First-principles data

Q: What does RPBE ΔSCF on r²SCAN+rVV10 geometries give for a Cl atom (bonded to Si of the surface) of reacted WCl5 (split into Cl4W (on Ni and Si) and Cl (on Si)) on clean NiSi(010) (Pnma setting, b the shortest axis) (θ = 0.89 nm⁻²) (remark: its lab check passed, but had no case like this; the thin slab distorts; the surface is metastable, as it has a lower form; other products may be lower)?
A: The Cl 2p3/2 core-level binding energy relative to E<sub>F</sub> (calibrated against one experimental peak) is 198.55 eV.

Task: estimate the harmonic transition-state theory on rev-vdW-DF2 result for the reaction Ni(EtCp)2* → Ni(EtCp)* + (EtCp)* on Al/Ni-terminated NiAl(110) precovered with 11.0 H per nm² (1.64 nm² cell) (remark: this method missed its lab check on clean surfaces' barriers; may be too fast, as any rise to the separated fragments isn't counted).
Answer: decadic logarithm of the forward rate coefficient in s⁻¹ at 200 °C 5.7, decadic logarithm of the forward rate coefficient in s⁻¹ at 300 °C 6.7 and decadic logarithm of the forward rate coefficient in s⁻¹ at 400 °C 7.4

Task: estimate the HSE06 (relaxed in HSE06) + transition-state theory with r²SCAN prefactors result for hydrogen interstitial (H_i) in amorphous In-Ga oxide with In:Ga = 1:2 (sample #8, 180 atoms) (remark: a learned potential made the glass; the activation energy is too high, to judge by measurements).
Answer: lg(D<sub>0</sub> / cm² s⁻¹), charge state +1, Arrhenius fit over 100–400 °C -0.9

Q: What does HSE06 hybrid DFT give for oxygen-vacancy–nitrogen complex near the interface of an amorphous Al<sub>2</sub>O<sub>3</sub> film on amorphous InGaZn<sub>4</sub>O<sub>7</sub> (0.2 Å from interface 1 on the amorphous Al<sub>2</sub>O<sub>3</sub> side) (remark: one site in one model; the defect moves or rebonds away from this site)?
A: The net spin moment of the cell at charge +4 is 1 Bohr magnetons, the length of the shortest bond formed by the N atom, with O, charge state +4 is 1.307 Å, the IAO charge of the N atom, charge state +4 is 0.11 e and the largest atomic Hirshfeld spin population, on N, charge state +4 is 0.47 Bohr magnetons.

Q: What does transition-state theory with Eckart tunneling on ωB97M-V//ωB97X-D3(BJ) give for the gas-phase silylation Ru(acac)2(CO)2 + SiH2Cl2 → Ru(SiHCl2)(acac)(CO)2 + Hacac (Hacac: acetylacetone (enol), acac: acetylacetonate) (remark: not checked against measurements; part of the path wasn't followed, so the barrier may be higher)?
A: The common logarithm of the high-pressure limiting rate coefficient in cm³ molecule⁻¹ s⁻¹ at 100 °C is -27.4, the common logarithm of the high-pressure limiting rate coefficient in cm³ molecule⁻¹ s⁻¹ at 200 °C is -24.9, the common logarithm of the high-pressure limiting rate coefficient in cm³ molecule⁻¹ s⁻¹ at 300 °C is -23.2 and the common logarithm of the high-pressure limiting rate coefficient in cm³ molecule⁻¹ s⁻¹ at 400 °C is -22.0.

Q: What does TASK give for O_N at an interfacial N dangling bond with Si2Ga back-bonds in Si<sub>3</sub>N<sub>4</sub> on the polar faces of Al<sub>0.25</sub>Ga<sub>0.75</sub>N (a-Si<sub>3</sub>N<sub>4</sub>, 1.4 Å from interface 1 on metal-polar Al<sub>0.25</sub>Ga<sub>0.75</sub>N(0001)) (remark: one site in one model; shallow levels aren't counted; the defect moves or rebonds away from this site; the carrier is trapped on other atoms nearby; its depth differs with its charge)?
A: The most stable defect charge state with the Fermi energy at the valence-band maximum of Al<sub>0.25</sub>Ga<sub>0.75</sub>N is 1 e and the stable charge state at the CBM of Al<sub>0.25</sub>Ga<sub>0.75</sub>N is -2 e.

Task: estimate the HISS result for the complex formed by substitutional Li on the Ga site and substitutional B on the Ga site in gallium mononitride (net magnetization 0 μB (q = 0), 1 μB (q = -1)) (remark: the same atoms are lower as another defect; a lower electronic state was found; from an extrapolated curve; such values missed their lab check).
Answer: lattice relaxation energy in charge state -1, starting from the relaxed structure of charge state 0 4.06 eV

Q: What does ωB97M-V//r²SCAN+rVV10 give for O<sub>3</sub> on the bare (11-20) face of 4H-SiC (molecular adsorption, coverage 0.93 nm⁻²) (remark: the same calculation in r2SCAN+rVV10 missed its lab check; at best metastable, as a reacted form is lower in r2SCAN+rVV10)?
A: The adsorption energy (negative if bound) is -4.71 eV.

Task: estimate the HSE06 hybrid DFT result for Si substitutional at the Sn site of freestanding single-layer SnO.
Answer: highest thermodynamically stable charge state 2 e and stable charge state, min. -1 e

Q: What does rev-vdW-DF2 on r²SCAN+rVV10 geometries give for one HF molecule in a-SiOₓ (x = 1.75, Si<sub>40</sub>O<sub>70</sub> model) (at one cell's bottleneck, in a ring of 8 Si and 7 O atoms, centred 2.09 Å from the nearest atom of the undisturbed glass, closest contact H to O 1.57 Å) (remark: not checked against measurements; the glass is a bond-switching model; one of the path's saddles is unconfirmed, so the barrier may be too low)?
A: The percolation barrier for permeation through the glass, measured from the free gas is 0.28 eV and the diffusion barrier (highest point on the lowest-barrier path through the glass, relative to the lowest-energy site) is 0.73 eV.

Q: What does HSE06 ΔSCF on r²SCAN+rVV10 geometries give for a C atom (bonded to O and Co; C-O 1.14 Å, C-Co 1.73 Å) of intact adsorbed CoCp(CO)2 on fluorinated (-111) face of monoclinic-phase HfO<sub>2</sub> carrying 18.3 fluorine atoms per square nanometer (θ = 0.76 nm⁻²) (remark: its lab check passed, but had no case like this; the surface is metastable, as it has a lower form; a bond of the surface opens)?
A: The binding energy E<sub>b</sub> of the carbon 1s level with respect to the vacuum level of the surface without adsorbates (calibrated to one measured line) is 293.62 eV.

Task: estimate the HSE06 hybrid DFT result for an In vacancy near the interface of HfO2 on In-terminated InAs(001) (3.5 Å into the InAs from interface 2, the lower cation-terminated (001) face of InAs against HfO2, at a site bonded to 4 As, Fermi level at the VBM of InAs, against tetragonal In) (remark: one site in one model; a nearby site is lower; a lower state of another sort isn't counted; a hybrid's energy for a metal is a doubtful reference; not checked against measurements).
Answer: defect formation energy E<sub>f</sub> for q = -3 4.61 eV

Task: estimate the PBEsol on rescaled r²SCAN geometries result for a free-standing (111) slab, 0.76 nm thick, of cobalt monosilicide (space group P2<sub>1</sub>3, #198) (N-covered top face (3 atoms per nm², ordered), Co termination cut 0.71 Å above the next Si layer, opposite face unlike it, 12 atomic planes, current along [1-21] at 300 K) (remark: not checked against measurements; functionals differ widely on its moments).
Answer: G<sub>ball</sub>/W (ΔE<sub>F</sub> = -0.2 eV) 2.47 G₀/nm, G<sub>ball</sub>/W (ΔE<sub>F</sub> = -0.1 eV) 2.60 G₀/nm, G<sub>ball</sub>/W (ΔE<sub>F</sub> = +0.1 eV) 2.39 G₀/nm and G<sub>ball</sub>/W (ΔE<sub>F</sub> = +0.2 eV) 2.07 G₀/nm

Task: estimate the RPBE//r²SCAN+rVV10 result for the etch step (*Ge)GeH3 + HF(g) + H2O(g) → *GeH + GeH3F(g) + H2O(g) (HF breaking the last Ge-Ge back bond, with H2O as the proton's relay) on Ge(111), with one H on each top Ge atom (1.25 nm² cell) (remark: r2SCAN+rVV10 missed its lab check on barriers).
Answer: activation energy E<sub>a</sub> with respect to the adsorbed reactant state 1.62 eV, E<sub>TS</sub> (relative to separated reactants) 1.39 eV and reverse barrier from the adsorbed products 1.35 eV

Q: What does r²SCAN+rVV10 give for rhodium (100) surface, bare before adsorption, with 10.5 × 10¹⁴ S atoms/cm² adsorbed (A = 1.15 nm² per surface cell) (remark: a rebuilt layer, which a real surface needn't reach; its electronic state is in doubt; r2SCAN+rVV10's magnetism here may be an artefact)?
A: The back-bond scission count per cell is 12.

Q: What does r²SCAN ΔSCF on r²SCAN+rVV10 geometries give for a C atom (in C2F3O2; bonded to 2 O and C) of the adsorbed product of the step OH* + CF3COOH → O2CCF3* + H2O on (111) facet of In<sub>2</sub>O<sub>3</sub> in the bixbyite structure, hydroxylated to 3.4 bridging OH per nm² (θ = 0.56 nm⁻²) (remark: not checked against measurements; the product may have lower forms)?
A: The initial-state C 1s binding energy shift with respect to C bound to 2 O and another C in gaseous CF<sub>3</sub>COOH is -0.97 eV.

Task: estimate the LC-ωPBE-D3(BJ)/SMD//B3LYP-D4 result for the aqueous cleavage of the Ga-N bond of GaCl2(H2O)-NH2 (a cluster model of GaN) by HCl (3 further explicit waters, etchant at 1 mol/L, its parts already together, a path on which the metal first binds the new group) (remark: this method missed its lab check; the change with temperature is unreliable; the metal has fewer neighbors than in many solids, so may react far more easily than its film; the metal may hold too few waters; ωB97M-V's barriers on metals are below measured ones).
Answer: base-10 logarithm of the per-bond Eyring rate in s⁻¹ at 80 °C and a pre-associated etchant concentration of 1 mol L⁻¹ 6.0

Q: What does r2SCAN meta-GGA give for an O atom (bonded to 3 In and 1 Ga; 3.55 Å from the defect) at interstitial H (charge -1; as a hydroxyl; nearest metals Ga at 2.4 Å, In at 2.6 Å, Ga at 2.8 Å, In at 3.0 Å and In at 3.1 Å) in a-In-Ga-O (cation ratio In:Ga = 2:1) (remark: such values missed their lab check; a learned potential made the glass; metals trap two of the electrons, and in HSE06 such forms are almost never as stable as charge +1)?
A: The electric quadrupole coupling constant C_Q of the O-17 nucleus is -2.12 MHz and the quadrupolar asymmetry parameter η<sub>Q</sub> is 0.35.

Q: What does G0W0@ωB97X-D3(BJ)//ωB97X-D3(BJ) give for gaseous BiF5 (name: bismuth pentafluoride) (remark: not checked against measurements)?
A: The binding energy of occupied level 8, counted from the highest, with levels of like energy grouped is 38.1 eV.

Q: What does TASK give for an O vacancy with added H and NH2 near the interface of SiO2 on Si(001) (model 2) (0.8 Å from interface 1 on the Si side) (remark: one site in one model; shallow levels aren't counted; a lower structure may be missing)?
A: The charge state of lowest formation energy over the whole Si band gap is 0.00 e.

Q: What does r2SCAN meta-GGA give for a Hf atom (bonded to 4 O at 1.97 to 2.08 Å, 1 Pt at 2.67 Å and 1 N at 2.74 Å; bonded to the added N; 2.5 Å into the monoclinic HfO2(010) from the electrode's outer plane) at interstitial N (1.2 Å outside the electrode's outer plane) in a stack of monoclinic HfO2(010) between Pt(111) electrodes (remark: one small model of the interface)?
A: The Bader charge on Hf in the ground state is 2.59 e and the electron gain on the core-hole atom in bands within about 1 eV of the Fermi level is 0.16.

Q: What does optB88-vdW//rev-vdW-DF2 give for SiH<sub>3</sub> adsorbed on Ir(111) precovered with 2.5 Me-amd per nm² (1.61 nm² cell, Me-amd: N,N'-dimethylacetamidinate) (remark: the same calculation in rev-vdW-DF2 missed its lab check on clean surfaces; a bond is so stretched that an adsorbate may be little more than its pieces)?
A: The formation energy w.r.t. SiH<sub>4</sub>(g) + H<sub>2</sub>(g) is -1.88 eV.

Q: What does G0W0@ωB97X-D3(BJ)//ωB97X-D3(BJ) give for gaseous P2 (name: diphosphorus) (remark: not checked against measurements)?
A: The binding energy of occupied level 4, counted from the highest, with levels of like energy grouped is 21.2 eV.

Q: What does HSE06 hybrid DFT give for the complex formed by a vacancy on the In sublattice and substitutional Sn on the Ga site in indium gallium zinc oxide (space group P2/m, #10) (cation-ordered model, 6-fold O-coordinated In site, mean neighbour distance 2.19 Å, spin moment 2 μB at charge +2 and 1 μB at charge +1) (remark: the same atoms are lower as another defect; such energies were too low in their lab check)?
A: The E<sub>em</sub> for electron capture at q = +2 (vertical, if radiative) is 1.21 eV and the vertical photoionization energy for hole emission from charge state +2 is 1.81 eV.

Q: What does HSE06 hybrid DFT give for the complex formed by the Na interstitial and substitutional N on the O site in α-quartz silicon(IV) oxide (space group P3<sub>2</sub>21, #154) (charge -1, spin 1/2, about C1 symmetry, nucleus: O with 2 Si at 1.59 to 1.71 Å, 1.71 Å from the atom with the most spin) (remark: this charge is never the stable one)?
A: The principal component of A(¹⁷O) with the smallest absolute value is -116 MHz, the ¹⁷O principal hyperfine coupling constant (middle by magnitude) is -118 MHz, the principal component of A(¹⁷O) with the largest absolute value is -172 MHz and the A<sub>iso</sub>^core(¹⁷O) is 12.7 MHz.

Q: What does r²SCAN with half a core hole give for an O atom (neighbours Zn at 1.93 Å (which has 4 O), Zn at 1.96 Å (4 O), Zn at 2.00 Å (4 O), In at 2.29 Å (5 O); 2.48 Å from the defect) at an O vacancy (charge +2; the missing O was bonded to 1 In, 1 Ga and 2 Zn; nearest metals Zn at 2.1 Å, Zn at 2.1 Å, In at 2.4 Å, Ga at 2.6 Å and In at 3.0 Å) in amorphous In-Ga-Zn oxide (In:Ga:Zn = 2:1:3) (remark: such values missed their lab check; a learned potential made the glass)?
A: The shift in the O K-edge absorption threshold with respect to the same atom without the defect is 0.02 eV and the O K-edge absorption centroid shift relative to the same atom without the defect is 0.07 eV.

Q: What does HSE06 on r²SCAN geometries give for an O atom (bonded to 3 In and 1 Ga; 3.46 Å from the defect) at an O vacancy holding two H (charge 0; as two H on metals; the missing O was bonded to 2 Ga and 1 Zn; nearest metals Ga at 1.6 Å, Ga at 2.1 Å, Zn at 2.1 Å, Ga at 3.2 Å and In at 3.5 Å) in amorphous mixed oxide of indium, gallium and zinc in the atomic proportions 10:1:1 (remark: such values missed their lab check; a learned potential made the glass; includes a lasting rearrangement of the glass)?
A: The electric quadrupole coupling constant C_Q of the O-17 nucleus is 3.66 MHz.

Q: What does r2SCAN meta-GGA give for Hf<sub>0.25</sub>Zr<sub>0.75</sub>O<sub>2</sub> with the monoclinic P21/c structure and 3.12% cationic substitution by Ge (relaxed lattice parameters and positions (zero stress), one Zr<sub>24</sub>Hf<sub>7</sub>GeO<sub>64</sub> SQS, no configurational averaging) (remark: not checked against measurements)?
A: The energy referenced to the polar Pca21 structure is -48.9 meV per formula unit.

Task: estimate the r²SCAN on r²SCAN+rVV10 geometries result for the reaction Si-Si + HCl → Si-Cl + H-Si of one molecule with one Si-Si bond in amorphous H<sub>12</sub>Si<sub>108</sub> (a-Si:H, 10 at.% H) (attack on Si bonded to 4 Si at one representative 2.37 Å bond, displacing Si bonded to 4 Si at 90°, 96° and 116° to the breaking bond) (remark: the same calculation in r2SCAN+rVV10 missed its lab check on reaction energies; a learned potential made the glass; some cells of the glass have a lower form; the molecule splits at another bond first).
Answer: ΔE<sub>r</sub> with respect to the isolated gas molecule and the empty glass host (exothermic if < 0) 1.37 eV

Task: estimate the DD-r²SCAN result for substitutional N on the O site in rhombohedral perovskite lanthanum aluminum oxide (net magnetization 2 μB (q = +1), 1 μB (q = 0)) (remark: one charge is never the lowest (negative U); the spin is unsure; the carrier changes its orbital on the way; such barriers missed their lab check, and real ones can be far lower).
Answer: classical barrier to hole trapping by the defect in charge state 0, from configuration-coordinate curves 0.14 eV and E<sub>b</sub> (Marcus), hole capture, q = 0 0.10 eV

Task: estimate the binary-encounter-Bethe (BEB) theory on G0W0 levels//ωB97X-D3(BJ) result for gaseous MoCl5(NHMe) (name: pentachloro(methylamido)molybdenum) (remark: not checked against measurements).
Answer: k<sub>iz</sub> (Maxwellian, T<sub>e</sub> = 2 eV) 6.6e-16 m³/s, k<sub>iz</sub> (Maxwellian, T<sub>e</sub> = 3 eV) 5.9e-15 m³/s, k<sub>iz</sub> (Maxwellian, T<sub>e</sub> = 5 eV) 4e-14 m³/s and k<sub>iz</sub> (Maxwellian, T<sub>e</sub> = 10 eV) 2.1e-13 m³/s

Task: estimate the r2SCAN meta-GGA result for an O atom (bonded to 2 Ga and 1 Zn; 3.14 Å from the defect) at an O vacancy holding one H (charge +1; as H on metal; the missing O was bonded to 3 Ga; nearest metals Ga at 1.8 Å, Ga at 1.8 Å, Ga at 2.0 Å, Zn at 2.9 Å and Ga at 3.0 Å) in amorphous Ga-Zn oxide (Ga:Zn = 5:1) (remark: not checked against measurements; a learned potential made the glass; without the cell's charged background, about 0.2 eV higher per unit of positive charge; with the core hole its sign may differ).
Answer: initial-state O 1s core-level shift (CLS) from the mean O binding energy in the defect-free film 0.38 eV and initial-state chemical shift of the O 1s XPS binding energy from the same atom's defect-free value 0.02 eV